Computed values

Q: What does r2SCAN+rVV10 give for an F atom (bonded to 2 Cu of the surface; one of 2 alike) of reacted F2 (split into 2 × F (on Cu)) on bare Cu(100) surface (adsorbate coverage of 0.99 per nm²) (remark: other products may be lower)?
A: The bond length F-Cu (to the surface) is 1.93 Å and the height above the adsorbate-free surface's top heavy atom is 1.5 Å.